Ga-substituted Pbca Hf0.5Zr0.5O2 (antipolar orthorhombic), Ga/(all cations) = 6.25%, compensating O vacancy site fraction = 1.56%, Hf15Zr15Ga2O63 SQS supercell, one configuration, matched to the polar phase's (001) plane at -2% biaxial strain, own lowest-energy orientation
functional: HSE06 on r2SCAN+rVV10 geometries
remark: not checked against measurements
highest occupied level relative to that of the polar Pca2_1 film, aligned at the anions: -0.06 eV
CBO with respect to the polar Pca21 film, aligned at the anions: -0.08 eV

antipolar Pbca phase of Hf0.5Zr0.5O2 with 6.25% Ce substitution on the cation sublattice, Hf15Zr15Ce2O64 SQS supercell, one configuration, matched to the polar phase's (111) plane at -2% biaxial strain, own lowest-energy orientation
functional: HSE06 on r2SCAN+rVV10 geometries
remark: not checked against measurements
highest occupied level relative to that of the polar Pca2_1 film, aligned at the anions: -0.13 eV
CBO with respect to the polar Pca21 film, aligned at the anions: 0.05 eV

HfO2 (Pbcn, SG 60) with cerium at 6.25% of cation sites, Hf30Ce2O64 SQS supercell, one configuration, matched to the polar phase's (001) plane at -1% biaxial strain, own lowest-energy orientation
functional: HSE06 on r2SCAN+rVV10 geometries
remark: not checked against measurements
highest occupied level relative to that of the polar Pca2_1 film, aligned at the anions: -0.34 eV
CBO with respect to the polar Pca21 film, aligned at the anions: -0.23 eV

Hf0.5Zr0.5O2:Ge (6.25 cat%) in the monoclinic P21/c phase, Hf15Zr15Ge2O64 SQS supercell, one configuration, matched to the polar phase's (111) plane at +1% biaxial strain, own lowest-energy orientation
functional: HSE06 on r2SCAN+rVV10 geometries
remark: not checked against measurements; the monoclinic phase is strongly distorted
highest occupied level relative to that of the polar Pca2_1 film, aligned at the anions: -0.15 eV
CBO with respect to the polar Pca21 film, aligned at the anions: -0.04 eV

Ca-substituted Pbca Hf0.5Zr0.5O2 (antipolar orthorhombic), Ca/(all cations) = 3.12%, compensating O vacancy site fraction = 1.56%, Zr16Hf15CaO63 SQS supercell, one configuration, matched to the polar phase's (111) plane at -3% biaxial strain, own lowest-energy orientation
functional: HSE06 on r2SCAN+rVV10 geometries
remark: not checked against measurements
highest occupied level relative to that of the polar Pca2_1 film, aligned at the anions: -0.14 eV
CBO with respect to the polar Pca21 film, aligned at the anions: 0.13 eV

Ba-doped polar orthorhombic ZrO2 (Pca2₁) with Ba on 3.12% of cation sites and charge-compensating vacancies on 1.56% of O sites, Zr31BaO63 SQS supercell, one configuration, matched to the polar phase's (001) plane at -1% biaxial strain, own lowest-energy orientation
functional: HSE06 on r2SCAN+rVV10 geometries
remark: not checked against measurements
highest occupied level relative to that of the polar Pca2_1 film, aligned at the anions: 0.00 eV
CBO with respect to the polar Pca21 film, aligned at the anions: 0.00 eV

polar orthorhombic (Pca21) HfO2, clamped to the polar phase's (111) plane at 0% biaxial strain, in its own lowest orientation
functional: HSE06 on r2SCAN+rVV10 geometries
remark: not checked against measurements
highest occupied level relative to that of the polar Pca2_1 film, aligned at the anions: 0.00 eV
CBO with respect to the polar Pca21 film, aligned at the anions: 0.00 eV

Gd-substituted Pbca ZrO2 (antipolar orthorhombic), Gd/(all cations) = 6.25%, compensating O vacancy site fraction = 1.56%, Zr30Gd2O63 SQS supercell, one configuration, matched to the polar phase's (001) plane at -1% biaxial strain, own lowest-energy orientation
functional: HSE06 on r2SCAN+rVV10 geometries
remark: not checked against measurements; 4f levels left out
highest occupied level relative to that of the polar Pca2_1 film, aligned at the anions: -0.10 eV
CBO with respect to the polar Pca21 film, aligned at the anions: -0.28 eV

monoclinic Hf0.5Zr0.5O2, space group P21/c, doped with yttrium (6.25% of cation sites) and containing 1.56% compensating oxygen vacancies, Hf15Zr15Y2O63 SQS supercell, one configuration, matched to the polar phase's (001) plane at 0% biaxial strain, own lowest-energy orientation
functional: HSE06 on r2SCAN+rVV10 geometries
remark: not checked against measurements
highest occupied level relative to that of the polar Pca2_1 film, aligned at the anions: -0.06 eV
CBO with respect to the polar Pca21 film, aligned at the anions: 0.34 eV

antipolar orthorhombic (Pbca) Hf0.5Zr0.5O2 with Ti on 6.25% of the cation sites, clamped to the polar phase's (001) plane at +2% biaxial strain, in its own lowest orientation, one quasi-random Hf15Zr15Ti2O64 cell
functional: HSE06 on r2SCAN+rVV10 geometries
remark: not checked against measurements
highest occupied level relative to that of the polar Pca2_1 film, aligned at the anions: -0.09 eV
CBO with respect to the polar Pca21 film, aligned at the anions: -0.21 eV

Ba-substituted Pbca HfO2 (antipolar orthorhombic), Ba/(all cations) = 3.12%, compensating O vacancy site fraction = 1.56%, Hf31BaO63 SQS supercell, one configuration, matched to the polar phase's (111) plane at 0% biaxial strain, own lowest-energy orientation
functional: HSE06 on r2SCAN+rVV10 geometries
remark: not checked against measurements
highest occupied level relative to that of the polar Pca2_1 film, aligned at the anions: -0.09 eV
CBO with respect to the polar Pca21 film, aligned at the anions: 0.16 eV

antipolar Pbca phase of ZrO2, lattice-matched to the polar phase's (001) plane under -2% biaxial strain, in its own preferred orientation by energy
functional: HSE06 on r2SCAN+rVV10 geometries
remark: not checked against measurements
highest occupied level relative to that of the polar Pca2_1 film, aligned at the anions: -0.13 eV
CBO with respect to the polar Pca21 film, aligned at the anions: -0.19 eV

tetragonal (P42/nmc) ZrO2 with Ce on 6.25% of the cation sites, clamped to the polar phase's (111) plane at +3% biaxial strain, in its own lowest orientation, one quasi-random Zr30Ce2O64 cell
functional: HSE06 on r2SCAN+rVV10 geometries
remark: not checked against measurements; the tetragonal cell is distorted, and is tetragonal only on average
highest occupied level relative to that of the polar Pca2_1 film, aligned at the anions: -0.09 eV
CBO with respect to the polar Pca21 film, aligned at the anions: -0.02 eV

Sc-substituted Pbca Hf0.5Zr0.5O2 (antipolar orthorhombic), Sc/(all cations) = 6.25%, compensating O vacancy site fraction = 1.56%, Hf15Zr15Sc2O63 SQS supercell, one configuration, matched to the polar phase's (111) plane at -3% biaxial strain, own lowest-energy orientation
functional: HSE06 on r2SCAN+rVV10 geometries
remark: not checked against measurements
highest occupied level relative to that of the polar Pca2_1 film, aligned at the anions: -0.09 eV
CBO with respect to the polar Pca21 film, aligned at the anions: -0.09 eV

polar orthorhombic (Pca21) ZrO2 with Ca on 3.12% of the cation sites and compensating vacancies on 1.56% of the O sites, clamped to the polar phase's (111) plane at +3% biaxial strain, in its own lowest orientation, one quasi-random Zr31CaO63 cell
functional: HSE06 on r2SCAN+rVV10 geometries
remark: not checked against measurements
highest occupied level relative to that of the polar Pca2_1 film, aligned at the anions: 0.00 eV
CBO with respect to the polar Pca21 film, aligned at the anions: 0.00 eV

monoclinic Hf0.5Zr0.5O2, space group P21/c, doped with magnesium (3.12% of cation sites) and containing 1.56% compensating oxygen vacancies, Zr16Hf15MgO63 SQS supercell, one configuration, matched to the polar phase's (001) plane at -3% biaxial strain, own lowest-energy orientation
functional: HSE06 on r2SCAN+rVV10 geometries
remark: not checked against measurements
highest occupied level relative to that of the polar Pca2_1 film, aligned at the anions: -0.07 eV
CBO with respect to the polar Pca21 film, aligned at the anions: -0.01 eV

Hf0.5Zr0.5O2:Si (6.25 cat%) in the monoclinic P21/c phase, Hf15Zr15Si2O64 SQS supercell, one configuration, matched to the polar phase's (001) plane at -3% biaxial strain, own lowest-energy orientation
functional: HSE06 on r2SCAN+rVV10 geometries
remark: not checked against measurements; the monoclinic phase is strongly distorted
highest occupied level relative to that of the polar Pca2_1 film, aligned at the anions: -0.17 eV
CBO with respect to the polar Pca21 film, aligned at the anions: 0.01 eV

ferroelectric Pca21-phase HfO2 with uncompensated V_O (3.12% of O sites), epitaxially matched to polar-phase (001) at 0% in-plane biaxial strain, oriented to minimize its own energy, Hf32O62 cell
functional: HSE06 on r2SCAN+rVV10 geometries
remark: not checked against measurements
highest occupied level relative to that of the polar Pca2_1 film, aligned at the anions: 0.00 eV
CBO with respect to the polar Pca21 film, aligned at the anions: 0.00 eV

tetragonal (P42/nmc) ZrO2 with Sc on 6.25% of the cation sites and compensating vacancies on 1.56% of the O sites, clamped to the polar phase's (001) plane at +1% biaxial strain, in its own lowest orientation, one quasi-random Zr30Sc2O63 cell
functional: HSE06 on r2SCAN+rVV10 geometries
remark: not checked against measurements
highest occupied level relative to that of the polar Pca2_1 film, aligned at the anions: -0.13 eV
CBO with respect to the polar Pca21 film, aligned at the anions: 0.37 eV

Sr-doped Pbcn HfO2 (3.12 cat.% Sr) with compensating O vacancies on 1.56% of O sites, Hf31SrO63 SQS supercell, one configuration, matched to the polar phase's (001) plane at -1% biaxial strain, own lowest-energy orientation
functional: HSE06 on r2SCAN+rVV10 geometries
remark: not checked against measurements
highest occupied level relative to that of the polar Pca2_1 film, aligned at the anions: -0.24 eV
CBO with respect to the polar Pca21 film, aligned at the anions: -0.20 eV

ZrO2 in the tetragonal P42/nmc structure with Sr replacing 3.12% of the cations, charge-balanced by vacancies on 1.56% of the O sites, Zr31SrO63 SQS supercell, one configuration, matched to the polar phase's (001) plane at 0% biaxial strain, own lowest-energy orientation
functional: HSE06 on r2SCAN+rVV10 geometries
remark: not checked against measurements
highest occupied level relative to that of the polar Pca2_1 film, aligned at the anions: -0.08 eV
CBO with respect to the polar Pca21 film, aligned at the anions: 0.34 eV

o-Hf0.5Zr0.5O2 (Pca2₁, polar), Hf16Zr16O64 SQS supercell, one configuration, matched to the polar phase's (001) plane at -2% biaxial strain, own lowest-energy orientation
functional: HSE06 on r2SCAN+rVV10 geometries
remark: not checked against measurements
highest occupied level relative to that of the polar Pca2_1 film, aligned at the anions: -0.04 eV
CBO with respect to the polar Pca21 film, aligned at the anions: -0.11 eV

antipolar Pbca phase of HfO2 with 6.25% Si substitution on the cation sublattice, Hf30Si2O64 SQS supercell, one configuration, matched to the polar phase's (001) plane at 0% biaxial strain, own lowest-energy orientation
functional: HSE06 on r2SCAN+rVV10 geometries
remark: not checked against measurements
highest occupied level relative to that of the polar Pca2_1 film, aligned at the anions: 0.15 eV
CBO with respect to the polar Pca21 film, aligned at the anions: -0.48 eV

Al-doped polar orthorhombic ZrO2 (Pca2₁) with Al on 6.25% of cation sites and charge-compensating vacancies on 1.56% of O sites, Zr30Al2O63 SQS supercell, one configuration, matched to the polar phase's (111) plane at 0% biaxial strain, own lowest-energy orientation
functional: HSE06 on r2SCAN+rVV10 geometries
remark: not checked against measurements
highest occupied level relative to that of the polar Pca2_1 film, aligned at the anions: 0.00 eV
CBO with respect to the polar Pca21 film, aligned at the anions: 0.00 eV